ScNi6Ge4 in P-6m2 by r²SCAN → ρ_calc 7.95 g/cm3, formation energy with respect to competing phases -3 meV atom⁻¹, cohesive energy 4.74 eV/atom, density of states at the Fermi level 0.53 per eV per atom
MnZn2Ga in P4/mmm by r²SCAN → ρ_calc 7.59 g/cm3, formation energy with respect to competing phases -2 meV atom⁻¹, cohesive energy 2.38 eV/atom, density of states at the Fermi level 0.31 per eV per atom
Y5Te4Se in I4/m by r²SCAN+rVV10 → ρ_calc 6.15 g/cm3, formation energy with respect to competing phases 49 meV atom⁻¹, cohesive energy 5.08 eV/atom, density of states at the Fermi level 0.43 per eV per atom
Pt5Ge in C2/m by r²SCAN → ρ_calc 18.93 g/cm3, formation energy with respect to competing phases 16 meV atom⁻¹, cohesive energy 5.58 eV/atom, density of states at the Fermi level 0.67 per eV per atom